Calculated properties

DFT-r2SCAN gives GdOsRhSi2 (#119) a Rh 4d orbital occupancy per atom of 8.4, a DOS-weighted average of E − E_F over occupied Rh 4d states of -3.32 eV, a Si 3p orbital occupancy per atom of 2.8 and a DOS-weighted average of E − E_F over occupied Si 3p states of -3.98 eV. r²SCAN+rVV10 gives C14H18Br4GeN2 (#12) a Ge 4p orbital occupancy per atom of 1.5, a germanium 4p band centre (filled states only, valence band top at zero) of -4.03 eV, a C 2p orbital occupancy per atom of 2.9, a carbon 2p band centre (filled states only, valence band top at zero) of -4.88 eV, a Br 4p orbital occupancy per atom of 5.4 and a bromine 4p band centre (filled states only, valence band top at zero) of -1.50 eV. DFT-r2SCAN predicts that BaRhSiN (#129) has a N 2p orbital occupancy per atom of 4.5 and a DOS-weighted average of E − E_F over occupied N 2p states of -2.64 eV. DFT-r2SCAN predicts that Au8Zn (#139) has an Au 5d orbital occupancy per atom of 9.8, a DOS-weighted average of E − E_F over occupied Au 5d states of -4.47 eV, a Zn 3d orbital occupancy per atom of 10 and a DOS-weighted average of E − E_F over occupied Zn 3d states of -7.81 eV. DFT-r2SCAN predicts that V4Al23 (P63/mmc) has a V 3d orbital occupancy per atom of 4.2, a DOS-weighted average of E − E_F over occupied V 3d states of -1.91 eV, an Al 3p orbital occupancy per atom of 2.1 and a DOS-weighted average of E − E_F over occupied Al 3p states of -4.21 eV. r²SCAN+U gives Sr2CoO4 (I4/mmm) a Co 3d orbital occupancy per atom of 6.7, a DOS-weighted average of E − E_F over occupied Co 3d states of -5.48 eV, an O 2p orbital occupancy per atom of 5.1 and a DOS-weighted average of E − E_F over occupied O 2p states of -2.58 eV. r²SCAN+U gives CsMn2O4 (#59) a Cs 5p orbital occupancy per atom of 5.9, a cesium 5p band centre (filled states only, valence band top at zero) of -8.55 eV, a Mn 3d orbital occupancy per atom of 4.8, a manganese 3d band centre (filled states only, valence band top at zero) of -4.49 eV, an O 2p orbital occupancy per atom of 5.0 and an oxygen 2p band centre (filled states only, valence band top at zero) of -3.77 eV. r²SCAN+rVV10 predicts that EuAu3(CN)6·3H2O (#193) has a H 1s orbital occupancy per atom of 0.4 and a DOS-weighted average of E − E_F over occupied H 1s states of -8.03 eV. DFT-r2SCAN predicts that α-Ti2Se has a Ti 3d orbital occupancy per atom of 3.1, a DOS-weighted average of E − E_F over occupied Ti 3d states of -1.67 eV, a Se 4p orbital occupancy per atom of 4.5 and a DOS-weighted average of E − E_F over occupied Se 4p states of -5.74 eV. r²SCAN+U gives TlBa2Cr2F11 (I4/mmm) a Tl 6s orbital occupancy per atom of 2.0, a thallium 6s band centre (filled states only, valence band top at zero) of -2.42 eV, a Tl 6p orbital occupancy per atom of 0.3, a thallium 6p band centre (filled states only, valence band top at zero) of -3.66 eV, a Ba 5p orbital occupancy per atom of 5.9 and a barium 5p band centre (filled states only, valence band top at zero) of -10.49 eV. DFT-r2SCAN gives CaIrGe2 (#63) an Ir 5d orbital occupancy per atom of 8.2, a DOS-weighted average of E − E_F over occupied Ir 5d states of -3.05 eV, a Ge 4s orbital occupancy per atom of 1.5, a DOS-weighted average of E − E_F over occupied Ge 4s states of -9.14 eV, a Ge 4p orbital occupancy per atom of 3.0 and a DOS-weighted average of E − E_F over occupied Ge 4p states of -3.52 eV. DFT-r2SCAN predicts that YSc3C2S2 (P3m1) has an Y 4d orbital occupancy per atom of 1.9, a Sc 3d orbital occupancy per atom of 1.7, a C 2p orbital occupancy per atom of 3.5, a carbon 2p band centre (filled states only, valence band top at zero) of -1.45 eV, a S 3p orbital occupancy per atom of 4.8 and a sulfur 3p band centre (filled states only, valence band top at zero) of -3.65 eV.